| compound | space group | case | functional | result | experiment |
|---|---|---|---|---|---|
| HgGa4P4Te | R3m | - | DFT-PBEsol | atomic volume 22.4 Å3/atom | - |
| MoNi2Al3 | P4/mmm | - | WC | density of states N(E) averaged over approximately EF ± 0.2 eV 0.470 states/eV per atom | - |
| In2GaAsSb2 | P3m1 | (0001) biaxial strain, ε = +1.5% | SevenNet-0+D3(BJ) (machine-learned potential) | lowest optical-branch frequency at the BZ center (negative for an imaginary mode) 21.61 1/cm | - |
| β-cristobalite silicon(IV) oxide | I-42d | uniaxial [110] strain of -2% | DFT-PBEsol | lowest optical-branch frequency at the BZ center (negative for an imaginary mode) 133.4 1/cm; lattice thermal conductivity perpendicular to the c axis at 300 K 10.87 W/(m K) | unstrained SiO2 (low quartz, P3121): thermal conductivity = 6 W/(m K) (single crystal, in the basal plane, 298 K) |